DFT results

## ZrTi3Si4 (Pm, no. 6)
PBEsol results
unit cell dimension a: 5.055 Å
lattice constant b: 3.660 Å
lattice constant c: 6.595 Å
conventional unit cell angle β: 90.66 degrees

## MoW3Pt6Au6 (I4mm, no. 107)
r²SCAN results
remark: doubtful: it includes the strain energy of another functional's geometry
formation energy per atom: 0.4 eV per atom

## NbW2Mo (Imm2), (010) surface, 4.5 Å film
PBE results
electron work function: 4.5 eV

## HfTaNbC3 (I4mm, no. 107)
r²SCAN+D3(BJ)-ATM results
mean atomic volume: 11 Å3/atom

## Fe2O3 (R-3c, no. 167)
PBE results
magnetic moment: 0.4 Bohr magnetons per atom
experiment: saturation moment per atom 0.002 μB (α (hematite), in a saturating field, along perpendicular to [111], weak ferromagnetic moment of canted antiferromagnet)

## SnGe (R-3m, no. 166), (11-20) facet, 6.6 Å layer with hydrogen surface passivation
r²SCAN results
remark: doubtful: it includes the strain energy of another functional's geometry
γ (relative to bulk and molecular H2): 0.272 J/m2

## α-AgGaO2 (R-3m, no. 166), (11-20) facet, 4.5 Å thin film
r²SCAN results
calculated lowest direct bandgap: 1.223 eV
experiment: bulk AgGaO2 (β, cristobalite structure, Pna21): band gap 2.18 eV

## GeSi3C3Sn (P3m1)
RPBE results
N(E) within ~0.4 eV of E_F: 0.113 states/eV per atom

## Si2SnGe (Pmm2, no. 25)
PET-OMat-S (machine-learned potential) results
mean atomic volume: 25 Å3/atom

## HfTi2NbSi8 (Pm), neutral Ti vacancy (site 1 of 2), 24-atom cell
r²SCAN results
N(E) within ~0.4 eV of E_F: 0.231 states/eV per atom

## NiAl4 (I4/m, no. 87), (110) facet, 4.3 Å thin film
PBEsol results
electron work function: 4.5 eV

## LiCuBr2 (Pmn2_1, no. 31), (100) facet, 8.0 Å thin film
PBE results
remark: doubtful: it includes the strain energy of another functional's geometry
surface energy: 0.1 J/m2

## chalcopyrite CuGaSe2, Cd_Ga, on 1 of 8 sublattice sites
LDA results
calculated energy separation between the highest filled and lowest empty states: 0.000 eV

## SnGe2SeTe2 (P3m1, no. 156)
PBE results
mean atomic volume: 28 Å3/atom

## In3Ga2AlAsN5 (P3m1)
PBEsol results
mean atomic volume: 15 Å3/atom

## PtS2 (P-3m1, no. 164), V_S (q = 0), S-rich case, periodic cell with 27 atoms
optB86b-vdW results
remark: doubtful: it includes the strain energy of another functional's geometry
defect formation energy: 2.1 eV

## CuPt-ordered InGaSb2
r²SCAN results
mean atomic volume: 32 Å3/atom

## In2AlP3 (P3m1, no. 156), Hf_In (site 1 of 2), on 1 of 8 sublattice sites
r²SCAN results
remark: doubtful: the moment doesn't fit the electron count, so bands are partly filled on this k-mesh
calculated widest DOS gap near the Fermi level E_F: 1.400 eV
calculated energy separation between the highest filled and lowest empty states: 0.000 eV

## V3SnO8 (Immm, no. 71)
PBE results
mean atomic volume: 11 Å3/atom

## CSi3 (P3m1, no. 156), V_Si (q = 0) (next to 3 C), 36-site supercell
AM05 results
N(E) within ~0.4 eV of E_F: 0.145 states/eV per atom

## PbMgSe2 (R-3m)
SCAN results
calculated lowest direct bandgap: 1.346 eV

## WMo2 (Fmmm), (100) surface, 6.3 Å film
WC results
remark: doubtful: it includes the strain energy of another functional's geometry
surface energy: 3.9 J/m2

## YZnPO (R-3m, no. 166), (11-20) facet, 5.8 Å thin film
MACE-MPA-0 (machine-learned potential) results
surface energy: 0.9 J/m2

## Ga2NP (R3m, no. 160), (11-20) facet, 7.1 Å thin film
PBE results
surface energy: 0.4 J/m2